With r²SCAN+rVV10, we obtain for amorphous As28Si6Se45S21 (remark: a learned potential made the glass) a density of 3.758 g/cm³, a Young's modulus of 12.6 GPa, a mean coordination of 2.40, a mean bond length of 2.340 Å and a formation energy of -0.119 eV/atom. Calculations on glassy Hf0.77Si0.15Zr0.08OxNy (N/(N+O) = 0.42) with r²SCAN with HSE06's shift (remark: a learned potential made the glass) yield a calculated Tauc gap of 3.43 eV and a refractive index at 633 nm of 2.340. With r²SCAN with HSE06's shift, we obtain for glassy Hf0.62Si0.38O2 (remark: a learned potential made the glass) a calculated Tauc gap of 5.80 eV and a refractive index at 633 nm of 1.866. Calculations on glassy Al2O3-TiO2-Ta2O5 (41.6 mol% Al2O3 and 4.4 mol% Ta2O5, balance TiO2) with r²SCAN+rVV10 (remark: a learned potential made the glass) yield a density of 3.923 g/cm³, a Young's modulus of 136 GPa, a mean coordination of the cations of 5.03, a mean bond length of 1.876 Å and a formation energy of -3.23 eV/atom. Calculations on glassy SiO2-CaO (35 mol% CaO, balance SiO2) with r²SCAN+rVV10 (remark: a learned potential made the glass) yield a density of 2.611 g/cm³, a Young's modulus of 64.3 GPa, a mean coordination of the cations of 4.66, a mean bond length of 1.959 Å and a formation energy of -3.13 eV/atom. Calculations on amorphous Ge50Te34S16 with r²SCAN with HSE06's shift (remark: a learned potential made the glass) yield a refractive index at 1550 nm of 4.196. With r²SCAN+rVV10, we obtain for glassy Zn0.53Sn0.26In0.21O1.365 (remark: a learned potential made the glass) a density of 6.243 g/cm³, a Young's modulus of 108 GPa, a mean coordination of the cations of 4.99, a mean bond length of 2.062 Å and a formation energy of -1.67 eV/atom. With r²SCAN+rVV10, we obtain for glassy Nb2O5-ZrO2 (43.9 mol% Nb2O5, balance ZrO2) (remark: a learned potential made the glass) a density of 4.832 g/cm³, a Young's modulus of 92.4 GPa, a mean coordination of the cations of 5.98, a mean bond length of 2.039 Å and a formation energy of -3.14 eV/atom.